At the HSEsol level, a (112̄0) slab of CaHg₂ (#191) (4.9 Å slab) shows a computed energy band gap of 0.00 eV.
According to DFT-HSE06, a neutral Si vacancy (site 2 of 6) in SnSi6 (C2/m) (42-atom cell, Sn-rich) (remark: doubtful: it includes the strain energy of another functional's geometry) has an E_form of 3.88 eV.
According to DFT-r2SCAN, a copper-for-gold substitution (next to 10 Au and 2 Sc) in ScAu₅ (#189) (substituted fraction x = 1/30) has an energy of substitution of 0.13 eV.
At the DFT (LDA) level, YLu2AlN (P4/mmm) shows an atomic volume of 19.3 Å^3/atom.
According to DFT (LDA), a (100) slab of Ca₄Sb₂N (#139) (7.1 Å slab) has a work function of 3.62 eV.
At the DFT (LDA) level, the (010) surface of AuGaTe3 (P-1) (12.8 Å film) (remark: doubtful: it includes the strain energy of another functional's geometry) shows a specific surface energy of 0.33 J m⁻².
At the HSE06+D3 level, a sheet of PdSnSe4 (C2/m) (2 layers) shows an E_vac − E_VBM of 6.01 eV.
According to r²SCAN+SOC, Sc substituting for Ba in trigonal BaSi2 (P-3m1) (25% Sc) has an electronic DOS in a window of about ±0.4 eV centered on the Fermi energy of 0.292 states/eV per atom.
At the DFT (LDA) level, Ag₈Sn (#139) (remark: doubtful: it includes the strain energy of another functional's geometry) shows a heat of formation of 0.02 eV atom⁻¹.
At the DFT-r2SCAN level, Se substituting for S (4-fold site) in Ta9Ni2S6 (P-62m) (5.56% Se) shows an electronic DOS in a window of about ±0.4 eV centered on the Fermi energy of 0.418 states/eV per atom.
According to LAK, Ca₃PBrCl₂ (#123) has a conduction-band effective mass of 0.45 m_0.
According to DFT-r2SCAN, a (110) slab of W₃Mo₄ (#12) (8.6 Å slab) has an electronic DOS in a window of about ±0.2 eV centered on the Fermi energy of 0.770 states/eV per atom.